DFT results

Calculations on a vacant O site near the interface of SiO2 on the (001) surface of Si0.5Ge0.5 strained to Si (0.9 Å into the Si0.5Ge0.5 from interface 1, total charge 0, reaction: Si-Si + H2O → Si-OH + H-Si) with HSE06 (remark: one path at one site in one model; the bonds that change differ from those named; the reactants have a lower arrangement; not checked against measurements) yield an energy of the initial state relative to the neutral site alone and H2O in the gas of 0.11 eV.

Calculations on an O vacancy near the interface of GeO2-on-Ge(001) (structure model 2) (1.5 Å into the Ge from interface 1, total charge 0, reaction: Ge-Ge + H2O → Ge-OH + H-Ge) with r²SCAN (remark: one path at one site in one model; not checked against measurements) yield an energy of the initial state relative to the neutral site alone and H2O in the gas of -0.48 eV and an energy of the transition state relative to the neutral site alone and H2O in the gas of 1.64 eV.

Calculations on a regular Si-N bond near the interface of nitrided SiO2 on the polar faces of 4H-SiC (1.6 Å into the amorphous SiO2 from interface 1, the Si face, (0001), of 4H-SiC against nitrided SiO2, total charge 0, reaction: Si-N + H2O → Si-OH + H-N) with r²SCAN (remark: one path at one site in one model; may include a change elsewhere in the stack; not checked against measurements) yield an energy of the initial state relative to the neutral site alone and H2O in the gas of -0.30 eV, an energy of the transition state relative to the neutral site alone and H2O in the gas of 1.03 eV and an energy of the final state relative to the neutral site alone and H2O in the gas of 0.06 eV.